According to r²SCAN, hexagonal Co3Ge2 (P-6m2) has an unscreened plasma frequency of 2.50 eV, an RMS Fermi velocity of 1.84 ×10⁵ m/s, an electrical resistivity times electron MFP of 16.5 ×10⁻¹⁶ Ω m², a minimum plasma frequency of 1.75 eV, a highest plasma frequency ωp in any direction of 2.80 eV and a product of resistivity and electron mean free path along the most favourable axis of 13.8 ×10⁻¹⁶ Ω m². According to r²SCAN, rhombohedral AlAu4P10 (R3m) has an unscreened plasma frequency of 1.85 eV, an RMS Fermi velocity of 3.00 ×10⁵ m/s, an electrical resistivity times electron MFP of 47.1 ×10⁻¹⁶ Ω m², a minimum plasma frequency of 0.82 eV, a highest plasma frequency ωp in any direction of 2.20 eV and a product of resistivity and electron mean free path along the most favourable axis of 34.1 ×10⁻¹⁶ Ω m².